DFT results

La3Si in Pnma by DFT-r2SCAN -> modulus of rigidity (G) 19 GPa, tensile modulus 47 GPa
orthorhombic manganese titanate in Pnma, no. 62 by r2SCAN+U -> modulus of rigidity (G) 104 GPa, tensile modulus 268 GPa
rhombohedral Sb3O3Se in R-3, no. 148 by DFT-r2SCAN -> modulus of rigidity (G) 22 GPa, tensile modulus 49 GPa
cubic Zr4Zn2N in Fd-3m, no. 227 by DFT-r2SCAN -> modulus of rigidity (G) 56 GPa, tensile modulus 147 GPa
rhombohedral Hf3ZrBN3 in R3m, no. 160 by DFT-r2SCAN -> modulus of rigidity (G) 159 GPa, tensile modulus 391 GPa
tetragonal Zn2SiSe4 in I-42m, no. 121 by DFT-r2SCAN -> modulus of rigidity (G) 25 GPa, tensile modulus 62 GPa
monoclinic CaCu2SiSeS3 in Cm, no. 8 by DFT-r2SCAN -> modulus of rigidity (G) 21 GPa, tensile modulus 57 GPa
Tm5URu6 in Immm by DFT-r2SCAN -> modulus of rigidity (G) 38 GPa, tensile modulus 104 GPa
orthorhombic BaPdGe2 in Cmcm, no. 63 by DFT-r2SCAN -> modulus of rigidity (G) 30 GPa, tensile modulus 79 GPa
hexagonal GdZn3N3 in P6_3/mmc, no. 194 by DFT-r2SCAN -> modulus of rigidity (G) 86 GPa, tensile modulus 217 GPa
Ba4CaZr5O15 in P4/mmm by DFT-r2SCAN -> modulus of rigidity (G) 92 GPa, tensile modulus 232 GPa
langasite-type BNGS by DFT-r2SCAN -> modulus of rigidity (G) 48 GPa, tensile modulus 124 GPa
tetradymite-type Sb2Te2S in R-3m, no. 166 by DFT-r2SCAN -> modulus of rigidity (G) 14 GPa, tensile modulus 35 GPa
monoclinic Cu2ScTe3 in C2/m, no. 12 by DFT-r2SCAN -> modulus of rigidity (G) 19 GPa, tensile modulus 49 GPa
orthorhombic Rb2Ce2S5 in Cmce, no. 64 by r2SCAN+rVV10 -> modulus of rigidity (G) 21 GPa, tensile modulus 54 GPa
monoclinic CaLa4Mo2O12 in C2/m, no. 12 by r2SCAN+U -> modulus of rigidity (G) 52 GPa, tensile modulus 138 GPa